Computed values

| Formula | Space group | Functional | C44 [GPa] | VRH Poisson's ratio | Aggregate compressional wave velocity VP [km s⁻¹] | Aggregate shear-wave velocity VS [km s⁻¹] | Debye temperature (elastic) [K] |
|---|---|---|---|---|---|---|---|
| Ta5V | P4/mmm | SevenNet-l3i5 (machine-learned potential) | 17.94 | 0.440 | 3.800 | 1.248 | 162.9 |